Y2O2(O2) [C2/m], ion: H, by: interstitial, directions: 3
functional: a learned potential (on structures that it relaxed and DFT didn't)
Em (H_i, 3D, MLIP): 1.218 eV

cubic NbCo5 [F-43m]
functional: DFT-r2SCAN
magnetic moment: 1.3 Bohr magnetons per atom

monoclinic V2P3O10 [P2_1/m]
functional: r2SCAN+rVV10
magnetic moment: 0.0 Bohr magnetons per atom

TiNb3C4 [Cmmm]
functional: r2SCAN, for its lowest face
specific surface energy: 1.56 J/m²
WF: 3.70 eV